Calculated properties

* NdSc$_{3}$O$_{8}$ (Cm): SevenNet-0 (machine-learned potential) transverse speed of sound in a polycrystal 2.915 km/s, elastic Debye temperature 427.9 K